DFT results

- monoclinic Sc6Sb3AsSe2 (C2/m), neutral V_Sc (site 2 of 2), 36-atom cell, μi = μi(pure element): PET-OMat-S (machine-learned potential) E_f 2.09 eV
- monoclinic Pt2Ni6Ge3Si5 (Pm), neutral V_Ni (site 5 of 6), 32-atom cell, μi = μi(pure element): GGA-PBEsol E_f 1.69 eV
- BaLa2Zn3 (P4/mmm), neutral Zn vacancy (14-fold site), 24-atom cell, from the pure elements: PET-MAD-S 1.6 (machine-learned potential) E_f 1.18 eV
- rhombohedral Ga4Al3As7 (R3), neutral V_As (next to 1 Al and 3 Ga), 42-atom cell, μi = μi(pure element): HSE (remark: doubtful: it includes the strain energy of another functional's geometry) E_f 4.15 eV
- orthorhombic Mg4La2PtCu (Amm2), neutral V_La (next to 10 Mg and 3 Pt), 32-atom cell, μi = μi(pure element): GGA-PBEsol E_f 2.49 eV
- Pd6Ag5Sn (P2/m), neutral Pd-on-Ag antisite (next to 2 Ag, 8 Pd and 2 Sn), 24-atom cell, from the pure elements: r2SCAN+D3(BJ) E_f 0.01 eV
- triclinic Hf2Ta3NbC6 (P-1), neutral Ta_Hf, 24-atom cell, μi = μi(pure element): r2SCAN+SOC E_f 0.99 eV
- InAl3As3Sb (C2), neutral As vacancy (next to 2 Al and 2 In), 48-atom cell, from the pure elements: r²SCAN (remark: doubtful) E_f 3.40 eV
- monoclinic Mg2ZrTiN4 (P2/m), neutral V_Zr, 48-atom cell, μi = μi(pure element): LDA (remark: doubtful: it includes the strain energy of another functional's geometry) E_f 11.16 eV
- rhombohedral Sr2AuAl (R3m), neutral Al_Au, 52-atom cell, μi = μi(pure element): HSE (remark: doubtful: it includes the strain energy of another functional's geometry) E_f 1.03 eV
- trigonal Ba3Ti2PbO9 (P-3m1), neutral Ba_i, 30-atom cell, μi = μi(pure element): AM05 (remark: doubtful: it includes the strain energy of another functional's geometry) E_f 4.26 eV
- Sc2Ga2GeO8 (C2/m), neutral O vacancy (next to 3 Ga and 1 Sc), 26-atom cell, from the pure elements: HSE E_f 5.02 eV
- tetragonal Sr2AuCu3Sn4 (P-4m2), neutral V_Sr, 30-atom cell, μi = μi(pure element): HSE (remark: doubtful: it includes the strain energy of another functional's geometry) E_f 3.40 eV
- Sc2ZrO (Cmmm), neutral Xe interstitial, 36-atom cell, from the pure elements: GGA-PBEsol E_f 7.03 eV
- trigonal W2Mo2S5Te3 (P3m1), neutral V_Te (site 2 of 3), 48-atom cell, μi = μi(pure element): HSE (remark: doubtful: it includes the strain energy of another functional's geometry) E_f 1.98 eV
- tetragonal YbMnSb2 (P4/nmm), neutral V_Mn, 32-atom cell, μi = μi(pure element): GGA-PBEsol (remark: doubtful) E_f 0.11 eV
- Ta2WMoN4 (P3m1), neutral Ta vacancy (site 2 of 2), 32-atom cell, from the pure elements: LDA (remark: doubtful: it includes the strain energy of another functional's geometry) E_f 2.01 eV
- Ag5CuSn2 (Fmm2), neutral Cu vacancy, 32-atom cell, from the pure elements: MACE-MPA-0 (machine-learned potential) E_f 0.06 eV
- orthorhombic SiSn (Imm2), neutral V_Si (site 4 of 5), 30-site supercell, μ_Sn at the Sn-rich limit: vdW-DF3-opt2 (remark: doubtful: it includes the strain energy of another functional's geometry) E_f 1.42 eV
- monoclinic YCuAl2 (C2/m), neutral V_Cu (site 1 of 2), 36-atom cell, μi = μi(pure element): MACE-MPA-0 (machine-learned potential) E_f 1.67 eV
- monoclinic BePbZn6S8 (Cm), neutral Be_Zn (site 1 of 6), 32-atom cell, μi = μi(pure element): HSE (remark: doubtful: it includes the strain energy of another functional's geometry) E_f 0.02 eV
- trigonal La2GeBr2 (P-3m1), neutral Br_La, 35-atom cell, μi = μi(pure element): r2SCAN+D3(BJ) E_f 3.31 eV
- monoclinic Sn4GeTe5 (C2/m), neutral Sn_Te (site 2 of 3), 30-atom cell, μi = μi(pure element): MACE-MPA-0 (machine-learned potential) (remark: doubtful: the cells may differ in a second way, such as a distortion that only some of them made, so their differences needn't come from the stated change) E_f 1.04 eV
- Mn3FeSi4 (R3), neutral Fe-on-Si antisite (next to 1 Fe, 6 Mn and 6 Si), 32-atom cell, from the pure elements: GGA-PBEsol (remark: doubtful) E_f 1.46 eV
- triclinic AlSeO4F (P-1), neutral V_Al (site 1 of 2), 28-atom cell, μi = μi(pure element): r2SCAN+D3(BJ) E_f 15.47 eV
- orthorhombic Al7P2As5 (Imm2), neutral V_P, 28-atom cell, μi = μi(pure element): r2SCAN+D4 E_f 4.57 eV
- PdCu5Zn6 (Cmmm), neutral Cu vacancy (site 2 of 3), 36-atom cell, from the pure elements: HSE (remark: doubtful: it includes the strain energy of another functional's geometry) E_f 0.66 eV
- monoclinic Ti10PdSb5 (C2), neutral V_Ti (6-fold site), 32-atom cell, μi = μi(pure element): HSE (remark: doubtful: it includes the strain energy of another functional's geometry) E_f 2.01 eV
- monoclinic SnGe5Se3Te3 (Cm), neutral Sn_i, 36-atom cell, μi = μi(pure element): r²SCAN (remark: doubtful: a label or description may not fit the structure that was computed) E_f 1.87 eV
- orthorhombic Sr2AuGe3 (Fmmm), neutral V_Sr (next to 4 Au and 8 Ge), 24-atom cell, μi = μi(pure element): PET-OMat-S (machine-learned potential) E_f 2.53 eV
- tetragonal MnCo5Al4 (P4/mmm), neutral C_i, 40-atom cell, μi = μi(pure element): GGA-PBEsol E_f 1.50 eV
- orthorhombic Ga3Al3As4Sb2 (Pmm2), neutral Ga_Sb (site 2 of 2), 24-atom cell, μi = μi(pure element): LDA (remark: doubtful: it includes the strain energy of another functional's geometry) E_f 1.47 eV